{"formula": "Hf(N(CH3)2)3(NH2)Cp adsorbed on Hf/N-terminated HfN(100)", "xc": "rev-vdW-DF2", "minimum bond length from adsorbed-species hafnium to surface nitrogen [Å]": 2.35, "shortest Hf_ads–Hf_surf distance [Å]": 3.42, "minimum bond length from adsorbed-species nitrogen to surface hafnium [Å]": 2.25, "longest Hf–N bond in the adsorbed species [Å]": 2.68, "longest C–N bond in the adsorbed species [Å]": 1.48, "longest Hf–C bond in the adsorbed species [Å]": 2.65}